DFT results

compound  symmetry  system  functional  result
(100)-oriented HgZn2SSe2 surface  I-4m2  film thickness 8.0 Å  N12-SX  ionization potential 5.72 eV
Ga5Al3P5As3  P1  neutral Ga vacancy (site 1 of 5), 32-atom cell, from the pure elements  DFT-PBEsol  E_form 2.93 eV